First-principles data

Formula & Symmetry & Theory & Result \\
\hline
tetragonal Ge2 Hf1 Y2 & P4/mbm, tetragonal & DFT (r2SCAN) & principal component of the electric field gradient at the germanium site 8.08 ×10²¹ V/m²; η$_{Q}$(Ge) 0.25; magnitude of C$_{Q}$(Ge) 38.3 MHz; highest nuclear quadrupole resonance frequency of germanium 6.35 MHz \\
itsiite (Ba$_{2}$CaSi$_{4}$B$_{2}$O$_{14}$) & - & DFT (r2SCAN) & pressure coefficient of the band gap dE_g/dP 52.8 meV/GPa; theoretical derivative of the band gap with respect to ln V -4.94 eV; theoretical rate of change of the minimum vertical gap with the natural logarithm of volume -5.26 eV; bulk modulus 93.5 GPa \\
orthorhombic Ir2 Mg8 Pt1 & Immm, orthorhombic & DFT (r2SCAN) & unscreened plasma frequency 5.05 eV; square root of the mean-square Fermi velocity 6.84 ×10⁵ m/s; ρ$_{0λ}$ product 14.2 ×10⁻¹⁶ Ω m²; ω$_{p}$,min 4.44 eV; largest principal plasma frequency 5.39 eV; best-axis ρλ 12.3 ×10⁻¹⁶ Ω m² \\
cubic La1 Mn3 O12 Sc4 & Im$\bar{3}$, cubic & r²SCAN+U & Sc 3d electron count per atom (filled states) 1.2; Sc 3d-band center vs. VBM (occupied states) -2.54 eV; O 2p electron count per atom (filled states) 5.0; O 2p-band center vs. VBM (occupied states) -2.03 eV \\